DFT results

[r2SCAN+U] FeP2O7 (P2_1, No. 4): iron electric field gradient (V_zz) = -1.66 ×10²¹ V/m², η of the EFG at Fe = 0.53
[r²SCAN] Sc2CuZn3 (Pmm2, No. 25): copper electric field gradient (V_zz) = 6.83 ×10²¹ V/m², η of the EFG at Cu = 0.01, absolute value of eQV_zz/h at the copper nucleus = 36.3 MHz, maximum copper nuclear quadrupole resonance (NQR) frequency = 18.2 MHz
[r2SCAN+rVV10] C2H14N6O6P2Zn (Fdd2, No. 43): zinc electric field gradient (V_zz) = 2.95 ×10²¹ V/m², η of the EFG at Zn = 0.89, absolute value of eQV_zz/h at the zinc nucleus = 8.70 MHz, maximum zinc nuclear quadrupole resonance (NQR) frequency = 2.34 MHz, carbon electric field gradient (V_zz) = 2.84 ×10²¹ V/m², η of the EFG at C = 0.05
[r²SCAN] MgPdZn2Ga (Cmcm, No. 63): gallium electric field gradient (V_zz) = -10.4 ×10²¹ V/m², η of the EFG at Ga = 0.21, absolute value of eQV_zz/h at the gallium nucleus = 43.0 MHz, maximum gallium nuclear quadrupole resonance (NQR) frequency = 21.7 MHz
[r²SCAN] Fe4ZnGe (C2/m, No. 12): zinc electric field gradient (V_zz) = 4.45 ×10²¹ V/m², η of the EFG at Zn = 0.04, absolute value of eQV_zz/h at the zinc nucleus = 13.1 MHz, maximum zinc nuclear quadrupole resonance (NQR) frequency = 3.94 MHz, germanium electric field gradient (V_zz) = 6.22 ×10²¹ V/m², η of the EFG at Ge = 0.03
[r2SCAN+rVV10] ScPoI (Pmmn): scandium electric field gradient (V_zz) = 1.81 ×10²¹ V/m², η of the EFG at Sc = 0.38, absolute value of eQV_zz/h at the scandium nucleus = 9.62 MHz, maximum scandium nuclear quadrupole resonance (NQR) frequency = 2.03 MHz, polonium electric field gradient (V_zz) = 9.80 ×10²¹ V/m², η of the EFG at Po = 0.37
[r2SCAN+U+rVV10] Ti3TeCl7 (P3m1, No. 156): titanium electric field gradient (V_zz) = 7.23 ×10²¹ V/m², η of the EFG at Ti = 0.13, absolute value of eQV_zz/h at the titanium nucleus = 43.2 MHz, maximum titanium nuclear quadrupole resonance (NQR) frequency = 9.24 MHz, tellurium electric field gradient (V_zz) = -8.31 ×10²¹ V/m², η of the EFG at Te = 0.00
[r²SCAN] Rb3Ca2H7 (I4/mmm, No. 139): calcium electric field gradient (V_zz) = -0.075 ×10²¹ V/m², η of the EFG at Ca = 0.00, absolute value of eQV_zz/h at the calcium nucleus = 0.074 MHz, maximum calcium nuclear quadrupole resonance (NQR) frequency = 0.016 MHz
[r²SCAN] Y2HfCo9 (R-3m, No. 166): yttrium electric field gradient (V_zz) = -1.50 ×10²¹ V/m², η of the EFG at Y = 0.00, hafnium electric field gradient (V_zz) = 20.8 ×10²¹ V/m², η of the EFG at Hf = 0.00, absolute value of eQV_zz/h at the hafnium nucleus = 1693 MHz, maximum hafnium nuclear quadrupole resonance (NQR) frequency = 363 MHz
[r²SCAN] NbAu4Zn (P4/mmm): niobium electric field gradient (V_zz) = 4.24 ×10²¹ V/m², η of the EFG at Nb = 0.00, absolute value of eQV_zz/h at the niobium nucleus = 32.8 MHz, maximum niobium nuclear quadrupole resonance (NQR) frequency = 5.47 MHz, zinc electric field gradient (V_zz) = -0.71 ×10²¹ V/m², η of the EFG at Zn = 0.00
[r²SCAN] SrTi2F10 (C2/c, No. 15): strontium electric field gradient (V_zz) = -2.13 ×10²¹ V/m², η of the EFG at Sr = 0.34, absolute value of eQV_zz/h at the strontium nucleus = 15.7 MHz, maximum strontium nuclear quadrupole resonance (NQR) frequency = 2.60 MHz, titanium electric field gradient (V_zz) = -2.61 ×10²¹ V/m², η of the EFG at Ti = 0.95
[r2SCAN+U] Mg30CrTiO32 (P4/mmm, No. 123): chromium electric field gradient (V_zz) = -10.0 ×10²¹ V/m², η of the EFG at Cr = 0.00, absolute value of eQV_zz/h at the chromium nucleus = 36.3 MHz, maximum chromium nuclear quadrupole resonance (NQR) frequency = 18.2 MHz, titanium electric field gradient (V_zz) = 5.80 ×10²¹ V/m², η of the EFG at Ti = 0.07